Simulation summary

Mn solute at the (21-31) twin boundary in hexagonal close-packed Ru, solute swapped for a Ru atom 0.9 Å from the plane of the boundary, one per 0.93 nm² of boundary area | DFT-r2SCAN (remark: this method missed its lab check) | segregation energy from a substitutional site in bulk Ru (negative if bound): -0.38 eV